Within DFT (PBEsol), Hf4N3 in R-3m (-3% biaxial strain in the (0001) plane) is found to have a near-Fermi-level density of states (DOS, window half-width ≈ 0.2 eV) of 0.489 states/eV per atom, a strain energy per atom of 37.91 meV per atom and a mean in-plane normal stress in the tension-positive convention of -15.89 GPa. MoN in P63/mmc (+3% shear strain between [0001] and [11-20]) was studied in r2SCAN meta-GGA, where its near-Fermi-level density of states (DOS, window half-width ≈ 0.2 eV) equals 0.364 states/eV per atom, its strain energy per atom equals 6.508 meV per atom and its shear stress equals 6.946 GPa. Within TM, VRuMn₂ in P4/mmm, tetragonal (remark: not the ground state) is found to have a near-Fermi-level density of states (DOS, window half-width ≈ 0.2 eV) of 1.014 states/eV per atom, an average band velocity magnitude at E_F of 3.324 10⁵ m/s, a spin polarisation in the vicinity of the Fermi level of -17.39 % and a highest spin moment of any atom of 2.020 Bohr magnetons. Within HSE06 hybrid DFT, YbMn₂Pb₂ in I4/mmm, tetragonal (remark: not the ground state; 4f moments left out) is found to have a near-Fermi-level density of states (DOS, window half-width ≈ 0.2 eV) of 0.284 states/eV per atom, a spin polarisation in the vicinity of the Fermi level of -7.83 % and a highest spin moment of any atom of 4.128 Bohr magnetons. Z-phase NbCrN (+1.6% isotropic strain within the (100) plane) was studied in DFT (PBEsol), where its near-Fermi-level density of states (DOS, window half-width ≈ 0.2 eV) equals 0.374 states/eV per atom, its strain energy per atom equals 8.917 meV per atom and its mean in-plane normal stress in the tension-positive convention equals 8.337 GPa. Zr₂In in Cmcm, orthorhombic was studied in HSE06 hybrid DFT, where its near-Fermi-level density of states (DOS, window half-width ≈ 0.2 eV) equals 0.614 states/eV per atom. Pd₆AgAl₂ in Fmmm, orthorhombic was studied in DFT (PBEsol), where its near-Fermi-level density of states (DOS, window half-width ≈ 0.2 eV) equals 0.354 states/eV per atom, its VRH shear modulus G equals 51.21 GPa, its E_Hill equals 140.1 GPa, its polycrystalline Poisson's ratio ν (Hill average) equals 0.368, its longitudinal sound speed in the polycrystalline material equals 4.908 km/s and its polycrystalline transverse sound velocity equals 2.243 km/s. SnSi3C2Ge2 in Cm (at 1.5 GPa) was studied in DFT (PBEsol), where its near-Fermi-level density of states (DOS, window half-width ≈ 0.2 eV) equals 0.237 states/eV per atom. Within HSE06 hybrid DFT, WC-type NbN (strained +3% in shear between [112̄0] and [11̄00]) is found to have a near-Fermi-level density of states (DOS, window half-width ≈ 0.2 eV) of 0.026 states/eV per atom. Within SG4, Ta₄V₅ in I4/mmm, tetragonal is found to have a near-Fermi-level density of states (DOS, window half-width ≈ 0.2 eV) of 1.533 states/eV per atom. Within BEEF-vdW, Zr₅TaSi₄ in P4/m, tetragonal (+2.4% isotropic strain within the (001) plane) is found to have a near-Fermi-level density of states (DOS, window half-width ≈ 0.2 eV) of 0.656 states/eV per atom. Within r2SCAN meta-GGA, LaRhSi₂ in Cmcm, orthorhombic (+2% strain along [010], no Poisson relaxation) is found to have a near-Fermi-level density of states (DOS, window half-width ≈ 0.2 eV) of 0.504 states/eV per atom, a strain energy per atom of 4.611 meV per atom and a uniaxial tensile stress (negative in compression) of 3.987 GPa.